formula  symmetry  case  functional  remark  result
monoclinic Ga₂O₃  -  Zn–vacancy complex (Zn_Ga–V_O), charge +1, on the O site with 3 Ga at 1.84 to 1.94 Å and the Ga site with 4 O at 1.84 to 1.87 Å, atom: Ga with 5 O at 1.89 to 2.02 Å, 2.2 Å from the defect  DFT-r2SCAN  -  QTAIM atomic charge of Ga in the ground state 1.94 e; change in Ga Bader charge relative to the perfect crystal -0.06 e
(111) face of silicon with Br at a coverage of 2.6 nm⁻² substituting for H in an original termination of one H per outermost atom  -  recoil ejection of SiBr from the surface, recoil group: whole SiBr, direction: outward normal, Si-Si bonds to surface: 3, depth of group's Si below highest atom: 2.25 Å, cell: 1.15 nm², temperature: 0 K  r2SCAN molecular dynamics  not checked against measurements  residual outward E_trans of escaped SiBr (est., E_recoil = 19.78 eV) 9.77 eV; residual outward E_trans of escaped SiBr (est., E_recoil = 22.07 eV) 12.85 eV
4H-SiC  No. 186  Si-site Fe (Fe_Si), h configuration on the Si sublattice, M(q = 0) = 4 μ_B, M(q = -1) = 5 μ_B  r2SCAN + one-dimensional multiphonon theory with HSE06 coupling  other routes probably dominate; such values missed their lab check badly, and real capture can be far faster  direct nonradiative multiphonon electron capture cross section at T = 300 K, initial charge state 0 3.4e-24 cm²
a 6-atom Al cluster on bare rutile TiO2(110)  -  lowest form found, unreacted with the surface  HSE06+D3(BJ)//r2SCAN+rVV10  the same calculation in r2SCAN+rVV10 missed its lab check; a much lower form counts as reacted only by a slightly stretched bond; rests on an intact structure that is metastable against reacting with the surface; the program warned about an electronic state; depends on the slab's thickness  binding energy per atom relative to free atoms (positive = bound) 3.77 eV
oxygen interstitial (O_i) in the vicinity of the interface between HfO₂/SiO₂ and Si₀.₇₅Ge₀.₂₅(001) coherently strained to silicon  -  0.0 Å into the Si0.75Ge0.25 from interface 1, the upper (001) face of Si0.75Ge0.25 against SiO2, bonded to 2 Si at charge 0, bonded to 2 Si at charge -2  DFT-r2SCAN  one site in one model; shallow levels aren't counted; the defect moves or rebonds away from this site  sole stable charge state within the Si₀.₇₅Ge₀.₂₅ band gap 0.00 e
wurtzite Al₀.₆₇Sc₀.₃₃N(0001) thin-film capacitor with its top and bottom W(110) electrodes shorted together  -  8 cation planes thick, ordered alloy with zigzag chains of the rarer cation, bcc W strained to fit the film, abrupt single-domain model, with 1/3 N removed for each outermost cation at its top interface, polarized away from the top interface, planes counted from the interface that the polarization points away from  r2SCAN+rVV10  not checked against measurements  mean Bader charge per cation in cation plane 7 2.22 e; mean Bader charge per cation in cation plane 8 2.08 e
PtAl₂  No. 225  Pt-site Ir (Ir_Pt), rich limits from the elemental reference phases or the onset of spontaneous vacancy formation, neglecting secondary compound phases  DFT-r2SCAN  not checked against measurements  solution energy of Ir under Pt-rich conditions, relative to bulk Ir 0.58 eV; solution energy of Ir under Al-rich conditions, relative to bulk Ir -2.32 eV
bixbyite Y₂O₃(111) with a bridging hydroxyl coverage of 3.1 OH/nm²  -  reaction O-H* + InMe3 → O-InMe2* + CH4 (first ligand exchange), surface cell area 1.94 nm²  HSE06-D3(BJ)//r2SCAN+rVV10  not checked against measurements  energy of adsorption before reaction, with negative values for bound states -2.07 eV; reaction energy with both reactants and products at infinite separation -1.64 eV; reaction energy to the adsorbed product state, referenced to the separated reactants, before desorption -1.89 eV; E_des of the gaseous product 0.25 eV
gaseous CoCl2(NH2)  -  name: amidodichlorocobalt  binary-encounter-Bethe (BEB) theory on G0W0 levels//ωB97X-D3(BJ)  not checked against measurements  maximum total ionisation cross section by electron impact 12.4 Å²; electron energy at the peak of the ionisation cross section 84 eV
amorphous In-Ga-Zn-O (In:Ga:Zn = 2:1:3)  -  Ga atom (bonded to 5 O; 3.93 Å from the defect) at an O vacancy holding two H (charge 0; as two H on metals; the missing O was bonded to 4 In; nearest metals In at 2.2 Å, In at 2.3 Å, In at 2.4 Å, In at 2.8 Å and Zn at 3.0 Å)  DFT-r2SCAN  such values missed their lab check; a learned potential made the glass  C_Q (e²qQ/h) of ⁷¹Ga -5.9 MHz; quadrupolar asymmetry 0.73
clean Cu(110)  -  ordered monolayer of the amine C6H7N (R-NH2 → RNH2*, R = phenyl), 3.19 molecules per square nanometre, with 2 in the computational cell  rev-vdW-DF2  not checked against measurements; a thicker slab binds a little more weakly  reaction energy per molecule relative to the uncoated surface and gas-phase molecules (negative = favorable) -1.06 eV; area-normalized reaction energy with respect to the uncoated substrate and the vapor (negative values favorable) -3.4 eV/nm²
TiSi₂  No. 63  freestanding 1.58-nm-thick (010)-oriented thin film, 11-atomic-layer slab, both surfaces Si-terminated, unrelaxed spacing of 1.99 Å to the subsurface Ti layer, T = 300 K, transport along [001]  PBEsol on rescaled r2SCAN geometries  not checked against measurements  ballistic-limit G/W 10.8 G₀/nm; area-normalized ballistic conductance 0.532 ×10¹⁵ S/m²; specific ballistic conductance (G/A) divided by its bulk value 1.39; σ/σ_bulk in the constant relaxation time approximation with τ = τ_bulk 1.32
oxygen interstitial (O_i) in a-In-Ga-Zn-O with In:Ga:Zn = 1:3:6  -  -  DD-PBE0  a learned potential made the glass; not checked against measurements, and a related check on crystals missed  site-to-site standard deviation of the charge transition level ε(0/-2) relative to the VBM 0.19 eV
amorphous In-Ga-Zn-O (In:Ga:Zn = 1:4:1)  -  O atom (bonded to 3 Ga at 1.85 to 1.95 Å), pristine, quenched model 7  r2SCAN with semicore states  such values missed their lab check; a learned potential made the glass  C_Q(¹⁷O) 6.69 MHz
bare NiSi(010), in the setting Pnma, whose b is the shortest axis  -  O atom (bonded to C, and to Si of the surface) of intact adsorbed HCHO, coverage 0.89 per nm²  RPBE ΔSCF on r2SCAN+rVV10 geometries  its lab check passed, but had no case like this; the thin slab distorts; the surface is metastable, as it has a lower form  O 1s core-level binding energy relative to E_F (calibrated against one experimental peak) 531.07 eV
m-HfO₂  -  Nb–H complex (Nb_Hf–Hᵢ), charge +1, spin 1/2, about C1 symmetry, nucleus: Hf with 7 O at 2.04 to 2.24 Å, 3.38 Å from the atom with the most spin  r2SCAN on HSE06 geometries  -  net unpaired spin inside the atomic Voronoi polyhedron 0.008 electrons